{"formula": "α-cristobalite SiO2(101) with 4.9 Q³ silanols/nm²", "case": "C atom (in C5H13O2Si; bonded to 2 H, C and Si) of the adsorbed product of the step O-H* + Si(nPr)(OMe)3 → O-Si(nPr)(OMe)2* + MeOH, adsorbed at an areal density of 0.61/nm²", "xc": "HSE06 ΔSCF on r2SCAN+rVV10 geometries", "remark": "not checked against measurements; the product may have lower forms", "core-level C 1s binding-energy shift (relative to C bonded to 2 H, C and Si in gaseous Si(nPr)(OMe)3) [eV]": 0.44}
{"formula": "Mo(110), with half a layer of O in threefold hollows (2×1)", "case": "C atom (bonded to 3 H and N; one of 8 alike) of intact adsorbed Sn(NMe2)4, coverage 0.89 per nm²", "xc": "RPBE ΔSCF on r2SCAN+rVV10 geometries", "remark": "not checked against measurements; the hole is probably overscreened in this small cell; a charge-transfer final state, so the main line may lie higher", "Fermi-referenced carbon 1s binding energy plus the adsorbate-free surface's work function, minus the 1s binding energy of carbon bonded to 3 H and N in gaseous Sn(NMe2)4 [eV]": -0.09}
{"formula": "adsorbate-free Ru(0001)", "case": "C atom (bonded to H and 2 C; one of 2 alike) of intact adsorbed MgCp2, adsorbed at an areal density of 0.99/nm²", "xc": "RPBE ΔSCF on r2SCAN+rVV10 geometries", "remark": "not checked against measurements; partly dissociated, with a bond stretched by over 18%", "core-level C 1s binding-energy shift (relative to C bonded to H, 2 C and Mg in gaseous MgCp2, after adding the adsorbate-free surface's work function) [eV]": -0.73}
{"formula": "hydroxylated monoclinic HfO2 (-111) facet with 2.3 terminal OH and 2.3 μ-OH groups per nm²", "case": "C atom (bonded to 3 H and N; one of 6 alike) of intact adsorbed HfCp(NMe2)3, adsorbed at an areal density of 0.76/nm²", "xc": "r2SCAN ΔSCF on r2SCAN+rVV10 geometries", "remark": "not checked against measurements", "ΔBE(C 1s) vs. C bonded to 3 H and 1 N in HfCp(NMe2)3(g) [eV]": -0.09, "initial-state C 1s CLS (ref.: C bonded to 3 H and N in gas-phase HfCp(NMe2)3) [eV]": 1.24, "final-state term of ΔE_B(C 1s) relative to C bonded to 3 H and N in gaseous Hf(C5H5)(NMe2)3 [eV]": -1.33}